Formula & Symmetry & Case & Theory & Result \\
\hline
CuPt-ordered Ga$_{0.5}$Al$_{0.5}$As & - & - & HSE06@PBE & calculated band gap E$_{g}$ 1.57 eV \\
In$_{2}$CO & P3m1, no. 156 & oxygen-site nitrogen (NO), 1 in 9 & DFT-PBE & cell length a 3.680 angstrom; length of lattice vector c 5.802 angstrom; mean distance between the dopant and its 4 nearest neighbours 2.208 angstrom; volumetric strain based on volume per atom -0.279 % \\
Mg$_{2}$Zn intermetallic & - & slab model of the (001) surface, about 14 Å thick, with Ag for the outermost Mg & DFT-PBEsol & work function Φ 4.24 eV \\
Ta$_{3}$Ge$_{2}$Si$_{4}$ (001) surface & C2, no. 5 & 13.3 Å film & DFT-PBE & density of states N(E) averaged over approximately E$_{F}$ ± 0.2 eV 0.647 states/eV per atom \\